Calculated properties

DFT-r2SCAN gives an O atom (neighbours In at 2.08 Å (which has 4 O), In at 2.10 Å (6 O), In at 2.15 Å (5 O); 2.6 Å from the defect) at an O vacancy holding two H (charge 0; as two H on metals; the missing O was bonded to 2 In and 2 Ga; nearest metals Ga at 2.2 Å, In at 2.3 Å, In at 2.4 Å, Ga at 2.5 Å and In at 3.4 Å) in amorphous In-Ga-Zn oxide (In:Ga:Zn = 2:3:1) (remark: such values missed their lab check; a learned potential made the glass) a quadrupole coupling C_Q of ¹⁷O of 4.89 MHz and a field-gradient asymmetry η of 0.21. DFT-r2SCAN gives a N substitutional on As neighboring a Ga-on-As antisite in ZB gallium arsenide (charge -1, Cs symmetry, local vibrational mode: the 3rd highest of 3) (remark: a nearby empty level may soften the modes too much; the cell may be too small) a harmonic wavenumber of 439 cm-1, a harmonic wavenumber (64-site cell, one k-point) of 433 cm-1 and a harmonic wavenumber (¹⁵N in place of ¹⁴N at the defect's N) of 425 cm-1. HSE06 ΔSCF on r2SCAN+rVV10 geometries predicts that a surface Hf atom (bonded to 3 O and 4 F, and to P of the adsorbate; 2.1 Å below the adsorbate-free surface's top heavy atom) beside intact adsorbed PH3 on fluorinated (-111) face of monoclinic-phase HfO2 carrying 18.3 fluorine atoms per square nanometer (θ = 0.76 nm⁻²) (remark: its lab check passed, but had no case like this; the surface is metastable, as it has a lower form; a bond of the surface opens; less sure for a transition metal in a compound) has a core-level Hf 4f7/2 binding-energy shift (relative to the substrate's own line) of 0.91 eV. r2SCAN-D4/SMD//B3LYP-D4 predicts that In-N bond breaking by OH⁻(aq) in InN modeled as an In(NH2)2(NH3)-NHIn(NH2)2(NH3) cluster (3 more waters included explicitly, 1 mol dm⁻³ etchant, proceeds by hydrolysis) (remark: this method missed its lab check; the metal has fewer neighbors than in many solids, so may react far more easily than its film; the metal may hold too few waters; ωB97M-V's barriers on metals are below measured ones; forms with a further bridge, which can be much lower, were left out) has a Gibbs energy barrier at 25 °C (largest rise from the reactants or any minimum reached first) of 42.5 kJ/mol and a log10 of the Eyring rate per bond in s⁻¹ (25 °C, 1 mol/L of etchant) of 5.3. LAK on r2SCAN geometries predicts that Ge (Fd-3m) substitutionally doped with 1.4×10²¹ cm⁻³ V (3.12 at.%) (periodically repeated neutral dopants, lattice constants fixed at the undoped r2SCAN values, no SOC, L-point conduction band edge) (remark: not checked against measurements) has a shift of the valence band edge on doping (aligned at the host's cores) of -0.159 eV, a spectral weight kept by the valence band edge of 75 %, a share of the valence band edge on V of 17 %, a spin splitting of the valence band edge (minority minus majority) of 0.210 eV, a shift of the conduction band edge on doping (aligned at the host's cores) of 0.141 eV and a spectral weight kept by the conduction band edge of 74 %. DFT-r2SCAN gives Ir interstitial in a-LaAlO3 (defect charge -1, energetically preferred site of each cell, arithmetic mean over cells) (remark: a learned potential made the glass) a Bader charge of Ir of -0.76 e and a net spin moment of 0.0 μB. RPBE gives an adsorbed Ti monomer at a type-B step (triangular microfacet) on Pd(111) (remark: the adatom is metastable, as it's lower once it enters or rearranges the surface; the slab's magnetism may be an artefact) an energy at the step's foot relative to the terrace of -0.926 eV. r2SCAN molecular dynamics gives one impact of a neutral 15 eV Ar atom on tungsten (110) after deposition of 14.2 O per nm² onto the bare surface (normal incidence, aimed 0.1 Å from the highest atom (O), path passing 0.11 Å from O 1.2 Å above the top and 1.60 Å from W at the top, slab at 0 K) (remark: one trajectory, not a mean) a greatest depth of the Ar (below the host's highest atom, negative above it) of -2.13 Å, a closest approach of the projectile to any O atom of 1.69 Å, a closest approach of the projectile to any W atom of 2.72 Å, a greatest recoil energy of any of the slab's W atoms of 1.90 eV and a greatest recoil energy of any of the slab's O atoms of 4.51 eV. DFT-r2SCAN gives a Zn atom (bonded to 4 O; to 3 O without the defect; 3.66 Å from the defect) at an O vacancy holding two H (charge 0; as two H on metals; the missing O was bonded to 2 Ga and 1 Zn; nearest metals Zn at 1.7 Å, Ga at 2.3 Å, Ga at 2.3 Å, Zn at 3.4 Å and Ga at 3.4 Å) in amorphous Ga-Zn oxide (Ga:Zn = 1:2) (remark: such values missed their lab check; a learned potential made the glass; the sign means little, as η is near 1) a quadrupole coupling C_Q of ⁶⁷Zn of 30.9 MHz and a field-gradient asymmetry η of 0.95. TASK on r2SCAN geometries predicts that GaAlAs2 (P-4m2) with a substitutional S concentration of 3.4×10²⁰/cm³ (1.56% of As lattice sites) (non-SOC calculation, ordered alloy host at its undoped r2SCAN lattice constants, periodic neutral impurity array) (remark: the same calculation in HSE06 missed its lab check) has an optical effective mass along c (undoped host with as many electrons in rigid bands) of 0.320 m_e and an optical effective mass perpendicular to c (undoped host with as many electrons in rigid bands) of 0.265 m_e. ωB97M-V/SMD//B3LYP-D4 predicts that the intermediate in the aqueous cleavage of the Ti-N bond of Ti(OH)3-NH2 (a cluster model of the oxidised surface of a nitride of Ti) by HF (3 further explicit waters, etchant at 1 mol/L, a path on which the metal first binds the new group; at this point: with the bond whole and a new group other than water on the metal) has a Ti-N Wiberg bond order (bond to the leaving group) of 0.35 and a Ti-F Wiberg bond order (new bond) of 0.54. r2SCAN+rVV10 gives the reaction Y(OCH3)2* + F* + Si(CH3)3(OCH3)(g) → Y(OCH3)3* + SiF(CH3)3(g) at a top Y atom (originally bonded to 3 O and 3 F) on fluorinated bixbyite Y2O3(111) with 3.1 F/nm² (1.94 nm² supercell) (remark: not checked against measurements) a reaction energy of the ligand's uptake of 0.04 eV. RPBE ΔSCF on r2SCAN+rVV10 geometries predicts that a C atom (bonded to 3 H and C; one of 2 alike) of intact adsorbed iPrOH on bare (0001)-oriented cobalt surface (θ = 1.19 nm⁻²) (remark: not checked against measurements; the hole is probably overscreened in this small cell) has a core-level C 1s binding-energy shift (relative to C bonded to 3 H and C in gaseous iPrOH, a mean over 2 such atoms, after adding the adsorbate-free surface's work function) of -0.95 eV. RPBE//rev-vdW-DF2 gives the reaction Rh(hfac)(CO)2* → Rh(CF3C(O)CC(CF3)O)(CO)2* + H* on Rh(111) precovered with 7.6 H per nm² (1.57 nm² cell, hfac: hexafluoroacetylacetonate) an activation barrier from the adsorbed reactant of 1.30 eV, an energy of the transition state relative to the gas-phase reactant of 1.31 eV and an energy of the transition state less that on the clean surface, both relative to the gas of 0.44 eV. r2SCAN+rVV10 predicts that the etch step (*N)SiF3 + HF(g) + HF(g) → *NH + HF(g) + SiF4(g) (HF breaking the last Si-N back bond, with a second HF as the proton's relay; once the site has reacted with 2 HF) on amorphous Si3N4 with NH2 and NH surface densities of 4.3 and 4.3 nm⁻² (at the silicon atom originally bound to fluorine at 1.57, 1.58 and 1.59 Å and to nitrogen at 1.68 Å, with the 1.68 Å bond being cleaved, 1.16 nm² slab model) (remark: this method missed its lab check on barriers; a barrierless path may exist; a better way to the gas may need less; a higher saddle may lie on the way; a proton is already shared or passed in the adsorbed state; its edge-sharing tetrahedra may be unusually reactive; one patch of a glass that a learned potential made; one site of one small amorphous model; the reference surface relaxed to a lower form; the saddle covers only a later part of the step; the surface is metastable, as it has a lower form) has an overall barrier (largest rise from any state to a later one, desorption included) of 1.31 eV. r2SCAN on r2SCAN+rVV10 geometries predicts that a surface Si atom (bonded to N and Si, and to 2 O of the adsorbate; 0.9 Å below the adsorbate-free surface's top heavy atom) beside reacted RuO4 (split into ORu (on Si) and 3 × O (on Si)) on dimerized Si(100) (2×1) fully covered by NH2/H pairs, one per dimer, with the NH2 groups in line along one side of the row (θ = 0.85 nm⁻²) (remark: other products may be lower) has a Bader charge of Si (ground state) of 2.32 e and a Bader charge of Si (with the core hole, counting its charge) of 2.06 e. r2SCAN+rVV10 on rev-vdW-DF2 geometries gives an ordered monolayer of the thiol C6H5F9S (R-SH → RS* + H*, R = 1H,1H,2H,2H-perfluorohexyl, H* on a surface anion) on bare AlN(10-10) (remark: not checked against measurements; a small difference, which magnifies errors) a reaction energy per added molecule (on going from 2.16 to 2.59 per nm², negative if favourable) of -3.7 eV and a reaction energy per added molecule (on going from 2.59 to 3.24 per nm², negative if favourable) of -3.7 eV. DFT-r2SCAN predicts that a free-standing 0.65 nm thick (0001) film of Os in P63/mmc (3 atomic layers, with 7.7 F atoms/nm² adsorbed in an ordered layer on the top face, 300 K, current along [11-20]) (remark: not checked against measurements) has a ballistic conductance per width (Fermi level shifted by -0.2 eV) of 8.29 G₀/nm, a ballistic conductance per width (Fermi level shifted by -0.1 eV) of 8.03 G₀/nm, a ballistic conductance per width (Fermi level shifted by +0.1 eV) of 9.02 G₀/nm and a ballistic conductance per width (Fermi level shifted by +0.2 eV) of 9.31 G₀/nm. PBEsol ΔSCF on HSE06 geometries predicts that a Ge atom (bonded to 3 Si at 2.41 to 2.46 Å; 3.5 Å from the defect's centre; 0.5 Å into the Si0.5Ge0.5 from the interface) at a Si vacancy (charge -2; 2.0 Å into the Si from the interface) in a stack of coherent epitaxial Si0.5Ge0.5 film on Si(001) (remark: atoms' shifts narrowly missed their lab check; one small model of the interface) has a core-level Ge 2p binding-energy shift (relative to the mean line inside the Si0.5Ge0.5 without the defect) of -0.92 eV, an initial-state part of the Ge 2p shift (relative to the mean line inside the Si0.5Ge0.5 without the defect) of -0.85 eV and a final-state (screening) part of the Ge 2p shift (relative to the mean line inside the Si0.5Ge0.5 without the defect) of -0.07 eV. rev-vdW-DF2//r2SCAN+rVV10 predicts that the reaction Al* + 3 HCl(g) + 2 NMe3(g) → Al vacancy holding 3 H + AlCl3(NMe3)2(g) at a top Al atom (originally bonded to 3 O) on clean (0001)-oriented α-Al2O3 slab (1.37 nm² supercell) (remark: not checked against measurements) has an overall reaction energy per atom removed of -3.66 eV. HSE06 (partly with r2SCAN force constants) + T-matrix predicts that a Sb substitutional on In in indium gallium zinc oxide in R3m (ordered cell, defect charge +2) (remark: not checked against measurements; the defect's scattering is probably a little low; a charged defect's resonance can depend on the cell's size; the real, disordered material conducts heat much less well) has a lowest resonant phonon-scattering frequency (sharp or broad, from the scattering phase shifts) of 2.6 THz. DD-PBE0 on HSE06 geometries gives Ga on In's site next to Ga on In's site in bixbyite In2O3 in Ia-3 (charge +1, spin 1/2, on the In site with 6 O at a mean 2.18 Å and the In site with 6 O at a mean 2.19 Å, about C1 symmetry, nucleus: Ga with 6 O at 1.97 to 2.09 Å, part of the defect, 2.08 Å from the atom with the most spin) (remark: the isotropic part lacks core polarization) an isotropic ⁶⁹Ga hyperfine coupling a of -53.1 MHz and an axial ⁶⁹Ga hyperfine coupling b (A∥ = a + 2b) of 0.72 MHz. DFT-r2SCAN gives an In dangling bond (backed by two As and one O) with added H near the interface of Al2O3 on In-terminated InAs(001) (0.5 Å into the InAs from interface 2, the lower cation-terminated (001) face of InAs against Al2O3) (remark: one site in one model; shallow levels aren't counted; a lower structure may be missing) a stable charge across the gap of InAs of 0.00 e. HSE06 on r2SCAN geometries predicts that Ti interstitial in a-HfO2 (averaged over the lowest-energy site in each cell) (remark: not checked against measurements; a learned potential made the glass) has a transition level above valence band (+4/+3) of 3.34 eV. DFT-PBEsol predicts that an adsorbed Zr monomer at a type-B step (triangular microfacet) on Ru(0001) (remark: the same calculation in r2SCAN+rVV10 missed its lab check on metal adatoms) has an adsorption energy at the step's foot, from the free atom (negative if bound) of -8.348 eV. r2SCAN+rVV10 predicts that the etch step (*GeF)(*Si)2SiF + HF(g) → (*Si)2SiF2 + *GeHF (HF breaking the Si-Ge dimer bond) on dimerized Si0.5Ge0.5(100)-(2×1) with all dimer atoms singly capped by fluorine (target Si bound before the step to F at 1.60 Å, Ge at 2.47 Å and two Si neighbours at 2.35 and 2.36 Å, 2.47 Å bond severed, in-plane cell area 1.22 nm²) (remark: not checked against measurements; one random arrangement of the alloy) has an adsorption energy before reaction (negative if bound) of -0.59 eV. r2SCAN with semicore states predicts that an O atom (bonded to 2 Ga and 1 Zn at 1.80 to 2.15 Å) in amorphous Ga-Zn oxide (Ga:Zn = 5:1) (defect-free, quenched sample 7) (remark: such values missed their lab check; a learned potential made the glass) has a quadrupole coupling C_Q of ¹⁷O of -4.80 MHz. binary-encounter-Bethe (BEB) theory on Hartree-Fock orbitals with an ωB97M-V threshold gives gaseous MoCl5(NMe3) (name: pentachloro(trimethylamine)molybdenum) (remark: not checked against measurements; its ionization threshold is unsure) a total electron-impact ionization cross section at 10 eV of 0.0828 Å², a total electron-impact ionization cross section at 12 eV of 0.340 Å² and a total electron-impact ionization cross section at 15 eV of 2.81 Å². r2SCAN+rVV10 predicts that a single antimony adatom on a bare MgO(100) surface (no reaction with the surface) (remark: this method missed its lab check) has a binding energy against the free atom (positive if bound) of 0.68 eV. PBEsol on HSE06 geometries gives a Cr substitutional on Zn in wurtzite zinc oxide in P63mc (charge +1, spin 3/2, about Cs symmetry, nucleus: O with 1 Cr at 1.89 Å and 3 Zn at 2.04 Å, 1.89 Å from the atom with the most spin) an isotropic ¹⁷O hyperfine coupling a of 0.20 MHz, an axial ¹⁷O hyperfine coupling b (A∥ = a + 2b) of 2.96 MHz, a quadrupole coupling eQVzz/h of ¹⁷O of -1.62 MHz and a net spin on the atom (in its Voronoi cell) of 0.031 electrons. DFT-HSE06 gives a single As vacancy near where HfO2 meets the Ga-terminated (001) face of GaAs (GaAs side of interface 1 (upper cation-terminated (001) face, against HfO2), 1.8 Å deep, coordinated by 4 Ga) (remark: one site in one model; the defect moves or rebonds away from this site) a net spin moment (charge state -3) of 0.00 μB and a shortest distance across the vacancy, Ga-Ga (charge state -3) of 2.43 Å. DFT-PBEsol gives copper dialuminide in I4/mcm (C16 phase, under uniaxial tensile stress along [100]) (remark: the same calculation in r2SCAN missed its lab check) an ideal tensile strength (first peak of the true stress) of 11.9 GPa.